Compound	Symmetry	Case	Theory	Remark	Result
tetragonal YPaO₄	I4₁/amd	ε_biax = +4.5% in the (001) plane	PBEsol	-	hole effective mass m_h* harmonically averaged over directions 1.106 m₀; strain energy E_s 65.05 meV per atom; direction-averaged in-plane stress σ_ip (positive for tension) 17.23 GPa
trigonal LaSc₃O₆	P3m1	-	MACE-MPA-0 (machine-learned potential)	without LO-TO splitting	highest optical phonon frequency at Γ 637 cm-1
orthorhombic TaCoAl₂	Fmmm	-	LDA	-	magnetization M 0.0 μB/atom
monoclinic InGaAlP₃	Cm	ε_biax = -0.8% in the (100) plane	rev-vdW-DF2	-	CBM effective mass 0.35 m₀
hexagonal K₁₀N₃I	P6̄m2	uniaxial strain ∥ [0001]: +3.6%, transverse dimensions constant	revPBE	-	calculated band gap 0.0 eV
tetragonal Ba₂FeNbO₆	I4/mmm	-	PBEsol	-	max. atomic spin moment m_s 3.789 μ_B
monoclinic HfTaNb₂N₄	P2/m	-	r2SCAN	-	density of electronic states g(E) within roughly 0.2 eV on either side of the Fermi level 0.381 states/eV per atom
CdHg2S3	Cm	-3% biaxial strain in the (100) plane	PBEsol	-	volume 24 A^3/atom
tetragonal Ba₅Cl₂Br₈	P4/n	-	PBEsol	-	CBM effective mass 0.68 m₀
orthorhombic NiAuSn₈	C222	under biaxial strain of +3% in the (001) plane, other dimensions fixed	MACE-MPA-0 (machine-learned potential)	-	strain energy E_s 15.28 meV per atom; direction-averaged in-plane stress σ_ip (positive for tension) 3.028 GPa
rhombohedral HfSi₅N₈	R3̄m	-	PBEsol	-	static dielectric constant κ 22
tetragonal GeScSbSe₄	I4̄m2	-	PBEsol	-	heat of formation -0.7 eV per atom
monoclinic MoP₂	C2/m	+1% axial strain in the [010] direction	PBEsol	-	volume 14 A^3/atom
monoclinic Pb₅S₄Se	C2/m	ε_biax = -1.5% in the (001) plane	r2SCAN	-	volume 27 A^3/atom
monoclinic MnFe₂	C2/m	-	revTPSS	-	density of electronic states g(E) within roughly 0.4 eV on either side of the Fermi level 0.984 states/eV per atom; max. atomic spin moment m_s 1.750 μ_B
monoclinic Cd₃ZnSe₄	P2₁	+1.5% axial strain in the [001] direction	r2SCAN	-	maximum distance from Se to its first-shell neighbors 2.687 Å; mean ε_trans -0.535 %